compound  space group  case  theory  computed min. direct gap [eV]  experimental value
Lu2Te3(0 0 1) slab  Fddd  18.9 Å thin film  HISS+SOC  1.496  -
Cd3STe2(11-20) slab  P3m1  4.4 Å thin film  WC  2.311  -
BiSbTe3  R3m  sheet, 1 layer  HSE06  1.388  -
TlK2Br3(0 0 1) slab  Immm  7.0 Å thin film  LAK  3.928  -
Zn3Cd2S2Se3(11-20) slab  R3m  6.0 Å thin film  r2SCAN  2.258  -
PtSe2  R-3m  2D sheet, 3L  v2-sregTM  1.018  -
Bi2Se3(1 0 0) slab  P21/m  14.4 Å thin film  HSEsol  1.656  bulk Bi2Se3 (tetradymite, R-3m): band gap 0.27 eV (298 K)
KInS  Cmcm  (001) surface, 6.0 Å film  PBEsol  1.691  -